Simulation summary

| crystal | space group | theory | calculated electronic band gap [eV] |
|---|---|---|---|
| Ba₂W₃O₁₀ | #12 | DFT-HSE06 | 0.94 |
| C₁₀H₁₂CuN₄O₄ | #14 | DFT-HSE06 | 4.21 |
| Ce₄C₄Br₃ | #2 | DFT-r2SCAN | 0.00 |
| NiGa₅ | #140 | DFT-r2SCAN | 0.00 |
| Sr₂ZnSb₂ | #36 | DFT-HSE06 | 0.95 |
| Mg3Ag2Zn4 | C2/m | DFT-r2SCAN | 0.00 |
| C₁₄H₁₀BrF₃O₄ | #2 | DFT-HSE06 | 3.56 |
| CoNiGa₃ | #10 | DFT-r2SCAN | 0.00 |